| Crystal | Space group | Method | Permittivity at 633 nm (ε1) | Permittivity at 633 nm (ε2) |
|---|---|---|---|---|
| tetragonal Nb5ZnSb2 | I4/mcm, no. 140 | r²SCAN | -1.9 | 24 |
| TbS | Fm-3m | r²SCAN | -8.2 | 1.6 |
| tetragonal Rh2PdSi | P4/mmm, no. 123 | r²SCAN | -9.5 | 20 |
| Y4Pd12Ga | Im-3m | r²SCAN | 7.4 | 27 |
| Ni2SnAs | Pmmn | r²SCAN | -5.3 | 17 |
| monoclinic Ca3Rh2H | C2/c, no. 15 | r²SCAN | 5.2 | 16 |
| CsTl2(CO3)2 | P-1 | r²SCAN | 2.8 | 1.3 |
| cubic Co3Ge | Fm-3m, no. 225 | r²SCAN | 3.5 | 29 |
| MgAg12In3 | P4/mmm | r²SCAN | -19 | 6.2 |
| monoclinic Ca3Au3Al | C2/m, no. 12 | r²SCAN | -9.6 | 10 |
| rhombohedral Ba3Pd7Pt2 | R-3m, no. 166 | r²SCAN | 3.0 | 21 |
| tetragonal URh6In | P4/mmm, no. 123 | r²SCAN | -1.7 | 32 |
| monoclinic Ta6W2Mo | C2/m, no. 12 | r²SCAN | -0.74 | 20 |
| tetragonal Ni5Rh4 | I4/mmm, no. 139 | r²SCAN | -17 | 30 |
| tetragonal Y4ZrAs5 | I4/m, no. 87 | r²SCAN | 10 | 10 |
| cubic ScNi3C | Pm-3m, no. 221 | r²SCAN | 5.8 | 13 |
| tetragonal ScPd14Ga | P4/mmm, no. 123 | r²SCAN | -9.9 | 19 |
| ZrIrPdSn | F-43m | r²SCAN | 8.5 | 19 |
| orthorhombic Ni3Pt | Imm2, no. 44 | r²SCAN | -15 | 24 |
| tetragonal SrCoRuAs2 | I-4m2, no. 119 | r²SCAN | 1.3 | 17 |
| SrPd4Pt2 | I4/mmm | r²SCAN | -5.3 | 16 |
| orthorhombic Mg8CuAu2 | Immm, no. 71 | r²SCAN | -13 | 27 |
| Sr2CuAu2 | Immm | r²SCAN | -10 | 7.9 |
| cubic LaMgAg2 | Fm-3m, no. 225 | r²SCAN | -8.0 | 14 |
| tetragonal BaAu2Ge | I-4m2, no. 119 | r²SCAN | 14 | 18 |
| orthorhombic VCrNiPt | Pmmm, no. 47 | r²SCAN | 8.2 | 36 |
| hexagonal TbPt2Sn | P6_3/mmc, no. 194 | r²SCAN | -3.0 | 11 |
| Sr2Cu4InGe3 | P-4m2 | r²SCAN | -7.9 | 13 |
| tetragonal BaAg2Sb2 | P4/nmm, no. 129 | r2SCAN+rVV10 | 11 | 9.3 |
| monoclinic SrPdZn11 | C2/m, no. 12 | r²SCAN | -15 | 19 |
| monoclinic La3Sc2Se7 | C2/m, no. 12 | r2SCAN+rVV10 | 7.8 | 0.53 |
| tetragonal La2Pd2Te | P4/mbm, no. 127 | r2SCAN+rVV10 | 1.5 | 17 |